Simulation summary

Q: What does learned potential, on a structure that it relaxed and DFT didn't give for the (001) surface of Ni5AlSe (space group P4/mmm) (slab: large)?
A: The C adsorption energy from a machine-learned potential (geometry optimized with that potential, not DFT) is 1.69 eV, the O adsorption energy from a machine-learned potential (geometry optimized with that potential, not DFT) is 0.88 eV and the carbon adsorption energy minus oxygen adsorption energy from a machine-learning force field (MLFF), on an MLFF-optimised structure not optimised by DFT is 0.81 eV.